First-principles data

| crystal | symmetry | method | result |
|---|---|---|---|
| Cs2VBr2Cl4 | I4/mmm | r2SCAN+U+rVV10 | dNN(V–Cl) 2.31 Å; dNN(V–Br) 2.51 Å; dNN(Cs–Cl) 3.63 Å |
| RbAu2F7 | C2/c | r²SCAN | dNN(Au–F) 1.90 Å; dNN(Rb–F) 2.92 Å |
| PtCu8 | I4/mmm | r²SCAN | smallest copper–copper separation d_min 2.50 Å; dNN(Pt–Cu) 2.59 Å |
| Cs2MgZn3F12 | R-3m | r²SCAN | dNN(Zn–F) 1.91 Å; dNN(Mg–F) 1.98 Å; dNN(Cs–F) 3.13 Å |
| FeRhF6 | R-3 | r2SCAN+U | dNN(Fe–F) 1.94 Å; dNN(Rh–F) 1.98 Å |
| Cs2AgScCl6 | Fm-3m | r2SCAN+rVV10 | dNN(Sc–Cl) 2.49 Å; dNN(Ag–Cl) 2.70 Å; dNN(Cs–Cl) 3.67 Å |
| CaGeP2 | C2/c | r²SCAN | dNN(Ge–P) 2.30 Å; dNN(Ca–P) 2.88 Å |
| EuSiTeO6 | P312 | r²SCAN | dNN(Si–O) 1.80 Å; dNN(Te–O) 1.95 Å; dNN(Eu–O) 2.50 Å |
| Cs3Rb2NaAs2 | P3m1 | r2SCAN+rVV10 | dNN(Na–As) 2.99 Å; dNN(Cs–As) 3.48 Å; dNN(Rb–As) 3.49 Å; dNN(Cs–Na) 3.75 Å |
| CaNiPdGa2 | I-4m2 | r²SCAN | dNN(Ni–Ga) 2.44 Å; dNN(Pd–Ga) 2.44 Å; dNN(Ca–Ga) 3.16 Å |
| Sn4TeS3 | Pm | r2SCAN+rVV10 | dNN(Sn–S) 2.61 Å; dNN(Sn–Te) 2.91 Å |
| Ba2CuWO6 | I4/mmm | r²SCAN | dNN(W–O) 1.91 Å; dNN(Cu–O) 1.99 Å; dNN(Ba–O) 2.79 Å |